Calculated properties

r2SCAN predicts that YPtAg (Cmcm) has an E_form of -0.89 eV per atom. PBEsol predicts that LaNi₂Sn (R3̄m) has an E_form of -0.49 eV per atom. TPSS gives LaYAgCu (P4mm) (remark: doubtful: it includes the strain energy of another functional's geometry) an E_form of -0.19 eV per atom. MS2 predicts that SrMgSe₂ (R3m) has an E_form of -1.66 eV per atom. SCAN+rVV10 gives ordered Cd₀.₈Zn₀.₂S₀.₂Te₀.₈ (R3m) (remark: doubtful: it includes the strain energy of another functional's geometry) an E_form of -0.47 eV per atom. r2SCAN gives Cd₃STeSe (Cm) an E_form of -0.69 eV per atom. HSE06 predicts that Li₄S₃OH₄ (Pm) has an E_form of -1.01 eV per atom. AM05 predicts that Sr2LuBiO6 (C2/m) has an E_form of -2.54 eV per atom. r2SCAN predicts that RuNiZn₂ (P4/mmm) has an E_form of -0.06 eV per atom. mBEEF predicts that CdPSe3 (R-3) (remark: doubtful: it includes the strain energy of another functional's geometry) has an E_form of -0.33 eV per atom. r2SCAN+D3(BJ)-ATM+SOC gives SrInAlTeSe₃ (Aem2) (remark: doubtful: it includes the strain energy of another functional's geometry) an E_form of -1.23 eV per atom. r2SCAN+D3(BJ) gives MgZn₂Te₃ (Cmc2₁) (remark: doubtful: it includes the strain energy of another functional's geometry) an E_form of -0.68 eV per atom. PBEsol gives MgSrRh₄ (F4̄3m) an E_form of -0.16 eV per atom. PBEsol gives ordered Mg₀.₅Hg₀.₅SiP₂ (I4̄) an E_form of -0.27 eV per atom. r2SCAN predicts that Ca₂PdNiZn (Imm2) has an E_form of -0.45 eV per atom. LDA predicts that Pb5S2Se2Te (R3m) has an E_form of -0.52 eV per atom. LDA predicts that Sc₃Zn₂Ga (P4/mmm) (remark: doubtful: it includes the strain energy of another functional's geometry) has an E_form of -0.48 eV per atom. r2SCAN predicts that BaSiS₃ (C2/m) has an E_form of -1.56 eV per atom. r2SCAN+SOC predicts that LaScZn₂ (P4/mmm) has an E_form of -0.35 eV per atom. HSE06 predicts that Rb2ZrCl4Br2 (I4/mmm) (remark: doubtful: it includes the strain energy of another functional's geometry) has an E_form of -2.03 eV per atom. r2SCAN gives Zn2CdSe3 (I212121) an E_form of -0.66 eV per atom. PBEsol+D3 gives BaAu₂SiO₃Se (P1) (remark: doubtful: it includes the strain energy of another functional's geometry) an E_form of -1.43 eV per atom. HSE06 predicts that silver aluminium telluride (P4₂/m) has an E_form of -0.43 eV per atom. r2SCAN+rVV10 gives W2TiMoS8 (P3m1) an E_form of -1.11 eV per atom.